Calculated properties

formula; system; functional; remark; BE(C 1s) relative to E_vac of the surface prior to adsorption (single-line experimental calibration) [eV]
HfO₂(-111) (monoclinic, hydroxylated, 2.3 terminal OH + 2.3 bridging OH + 2.3 H₂O per nm²); "C atom (in C5H7O2; bonded to H and 2 C) of reacted acetylacetone (enol) (split into C5H7O2 (on Hf) and H (on O)), 0.76 nm⁻² coverage"; HSE06 ΔSCF on r2SCAN+rVV10 geometries; "its lab check passed, but had no case like this; other products may be lower"; 289.03
pristine monoclinic ZrO₂(-111); "C atom (bonded to 2 H, O and C; one of 4 alike) of intact adsorbed Si(OEt)4, 0.75 nm⁻² coverage"; PBEsol ΔSCF on r2SCAN+rVV10 geometries; its lab check passed, but had no case like this; 291.62